compound & system & method & remark & log10 of the rate constant of crossing the barrier in s⁻¹ (25 °C) & log10 of the rate constant of crossing the barrier in s⁻¹ (250 °C) & log10 of the rate constant of crossing the barrier in s⁻¹ (600 °C) \\
\hline
amorphous SiO$_2$ surface with 4.1 fluorine atoms per square nanometer & etch step (*O)SiF3 + *Si-F → *O-*Si + SiF4(g) (SiF4 leaving, with a neighbour's F; once the site has reacted with 2 HF), at the silicon atom originally bound to fluorine at 1.56, 1.57 and 1.57 Å and to oxygen at 1.60 Å, with the 1.60 Å bond being cleaved, 1.45 nm² slab model & transition-state theory on rev-vdW-DF2//r²SCAN+rVV10 & r2SCAN+rVV10 missed its lab check on barriers; one patch of a glass that a learned potential made; one site of one small amorphous model; the surface is metastable, as it has a lower form & -41.1 & -18.6 & -6.7 \\